Calculated properties

| crystal | symmetry | case | theory | result | observed |
|---|---|---|---|---|---|
| Au | Im-3m | - | PBE | density ρ 18.20 g/cm^3; mean nearest-neighbor separation 2.858 Å; unit cell dimension a 3.300 Å; average Au-site bond length (8 nearest neighbors) 2.858 Å | Au (Fm-3m): density = 19.3 g/cm³ (pure) |
| ReWS3Se | P3m1 | - | rVV10 | density ρ 7.881 g/cm^3; mean nearest-neighbor separation 2.455 Å; unit cell dimension a 3.251 Å; c-axis lattice parameter 25.10 Å; average Re-site bond length (6 nearest neighbors) 2.462 Å | - |
| cubic SrTiO3 | Pm-3m | -1.6% biaxial strain in the (001) plane | PBE | density ρ 5.087 g/cm^3; mean nearest-neighbor separation 2.110 Å; min. O–1NN distance 1.939 Å; distance from O to its farthest first-shell neighbor 1.991 Å; out-of-plane strain ε⊥ for the (001) orientation 1.053 % | unstrained SrTiO3 (tausonite, cubic perovskite, Pm-3m): density = 5.12 g/cm³ |
| SnC | P63/mmc | - | PBE+D3(BJ) | density ρ 4.861 g/cm^3; mean nearest-neighbor separation 2.070 Å; unit cell dimension a 3.586 Å; average Sn-site bond length (3 nearest neighbors) 2.070 Å | - |